Calculated properties

At the PBEsol level, a (100)-oriented surface of ordered W₀.₂₅Mo₀.₇₅C in Pmn2₁ (4.3 Å slab) shows a surface energy σ of 3.89 J/m^2.